First-principles data

We ran GGA-PBE on MnHgSe₂ (#8) (under uniaxial strain of +2% in the [001] direction) and found that its volume is 28 Å^3/atom.

We ran WC on Ti₄Al₂CN (#164) and found that its average DOS within approximately ±0.2 eV of the Fermi level is 0.448 states/eV per atom.

We ran r2SCAN meta-GGA on BaSrZrTiO₆ (#25) (remark: doubtful) and found that its direction-averaged hole mass mh (harmonic mean) is 1.443 m₀.

When TaV₂MoSi₄ (#47) (at a pressure of 4 GPa) is calculated with GGA-PBEsol, the lattice parameter along the a axis is 3.280 angstrom, the unit-cell edge length b is 4.339 angstrom, the unit-cell edge length c is 7.562 angstrom, the density is 7.578 g/cc, the mean NN distance is 2.492 angstrom and the Mo-site bond length averaged over the 12 nearest neighbours is 2.686 angstrom.

We ran PET-OMat-S (machine-learned potential) on WMoO6 (P4/mmm) and found that its volume is 14 Å^3/atom.

When YGa₂ (#191) is calculated with GGA-PBEsol, the average DOS within approximately ±0.2 eV of the Fermi level is 0.413 states/eV per atom, the average band velocity magnitude at EF is 6.384 10⁵ m/s, the arithmetic mean of the Voigt and Reuss shear moduli is 58.93 GPa, the Young's modulus (Voigt–Reuss–Hill average) is 142.4 GPa, the elastic constant C11 is 190.3 GPa and the elastic constant C12 is 55.58 GPa.

We ran GGA-PBEsol on LuSi2NbO8 (I-4m2) (+2.4% biaxial strain in the (100) plane) and found that its computed band gap is 2.7 eV.

When coesite (silicon(IV) oxide) is calculated with WC, the computed band gap is 5.5 eV. Experiment gives SiO2 (phase not stated) a band gap of 9.0 eV (300 K).